{"formula": "alpha-Al2O3", "sg": "R-3c", "case": "interstitial Fe, net spin 0 μB at charge +2 and 1 μB at charge +1, in a metastable form at charge +1", "xc": "HISS", "remark": "the spin is unsure; a lower electronic state was found", "mass-weighted displacement ΔQ between the charge states (+2/+1) [amu^½ Å]": 1.34, "largest displacement of an atom between the charge states (+2/+1) [Å]": 0.15}
{"formula": "hexagonal lanthanum(III) oxide", "sg": "P-3m1", "case": "O self-interstitial, spin state with total moment 1 μB for defect charge -1 and 0 μB for defect charge -2", "xc": "r²SCAN", "remark": "one charge is never the lowest (negative U)", "mass-weighted displacement ΔQ between the charge states (-1/-2) [amu^½ Å]": 3.70, "largest displacement of an atom between the charge states (-1/-2) [Å]": 0.19}
{"formula": "monoclinic hafnium dioxide", "sg": "P21/c", "case": "C–Sn defect pair (C(O)–Sn(Hf)), oxygen site having 3 hafnium neighbours, mean distance 2.08 Å, excess of spin-up over spin-down worth 1 μB at charge +1 and 2 μB at charge 0", "xc": "HSE06", "remark": "one charge is never the lowest (negative U); the spin is unsure", "mass-weighted displacement ΔQ between the charge states (+1/0) [amu^½ Å]": 6.39, "largest displacement of an atom between the charge states (+1/0) [Å]": 0.88}
{"formula": "C (carbon)", "sg": "Fd-3m", "case": "substitutional Rh atom, spin state with total moment 1 μB for defect charge 0 and 0 μB for defect charge -1", "xc": "r²SCAN", "remark": "the spin is unsure", "mass-weighted displacement ΔQ between the charge states (0/-1) [amu^½ Å]": 2.09, "largest displacement of an atom between the charge states (0/-1) [Å]": 0.18}
{"formula": "c-elemental silicon", "case": "Te–Te defect pair (Te(Si)–Te(Si)), spin state with total moment 1 μB for defect charge +1 and 0 μB for defect charge 0", "xc": "HISS", "remark": "depends on the cell's size", "mass-weighted displacement ΔQ between the charge states (+1/0) [amu^½ Å]": 0.93, "largest displacement of an atom between the charge states (+1/0) [Å]": 0.06}
{"formula": "monoclinic ZrO2", "sg": "P21/c", "case": "interstitial Zr, net spin 0 μB at charge +2 and 1 μB at charge +1", "xc": "r²SCAN", "mass-weighted displacement ΔQ between the charge states (+2/+1) [amu^½ Å]": 1.97, "largest displacement of an atom between the charge states (+2/+1) [Å]": 0.12}
{"formula": "InGaZnO4 (indium gallium zinc oxide)", "sg": "P2/m", "case": "Ga–vacancy defect pair (Ga(Zn)–V(In)), ordered-cation cell, In site, coordination number 6 (O), d_avg = 2.19 Å, M = 2 μB (q = 0), M = 1 μB (q = -1)", "xc": "HISS", "remark": "one charge is never the lowest (negative U); the same atoms are lower as another defect", "mass-weighted displacement ΔQ between the charge states (0/-1) [amu^½ Å]": 3.63, "largest displacement of an atom between the charge states (0/-1) [Å]": 0.22}
{"formula": "4H-carborundum", "case": "Sc–Sc defect pair (Sc(Si)–Sc(Si)), on two quasi-cubic Si lattice sites, total spin moment 1 μB in the -1 charge state and 0 μB in the -2 charge state", "xc": "DD-r2SCAN", "remark": "the pair isn't bound at some charges", "mass-weighted displacement ΔQ between the charge states (-1/-2) [amu^½ Å]": 0.85, "largest displacement of an atom between the charge states (-1/-2) [Å]": 0.09}